First-principles data

DFT-HSE06 predicts that Mg$_3$ZnSeTe$_3$ (space group Cm) (-1.5% biaxial strain in the (100) plane) has a lattice parameter a of 14.84 Å, a length of lattice vector b of 4.356 Å, a lattice constant c of 7.549 Å, a crystallographic density D$_x$ of 4.140 g/cm3, an average nearest-neighbor distance of 2.627 Å and a minimum distance from Se to its nearest neighbors of 2.507 Å.

DFT-r2SCAN gives Ge$_3$Si$_3$C$_2$ (space group Pmm2) a lattice parameter a of 3.522 Å, a length of lattice vector b of 3.561 Å, a lattice constant c of 10.10 Å, a crystallographic density D$_x$ of 4.274 g/cm3, an average nearest-neighbor distance of 2.136 Å and a minimum distance from Si to its nearest neighbors of 2.021 Å.